Calculated properties

bilayer of α-In2Se3-type In2S3 (fourfold side up) on α-In2Se3-type In2S3 (fourfold side down) sliding from AbBcA BaCcB to AbBcA CbAaC stacking, under +2% biaxial strain, stacking listed bottom to top, anions in uppercase by rev-vdW-DF2 (remark: the same calculation in r2SCAN+rVV10 missed its lab check) → shear domain-wall width w from the Frenkel-Kontorova (FK) model 2.97 nm